Calculated properties

r²SCAN+rVV10//rev-vdW-DF2 gives solid Tl(acac) (molecular crystal, space group Iba2, 4 formula units per primitive cell) (remark: the same calculation in rev-vdW-DF2 missed its lab check on differences between like compounds; melting and decomposition are ignored; the molecule's bonding changes as it leaves the crystal) a log10(p$_{vap}$/Pa) at 25 °C of -4.5, a log10(p$_{vap}$/Pa) at 75 °C of -1.7, a log10(p$_{vap}$/Pa) at 125 °C of 0.4, a log10(p$_{vap}$/Pa) at 175 °C of 2.0 and a T$_{sub}$ at a vapor pressure of 1 Torr of 452 K.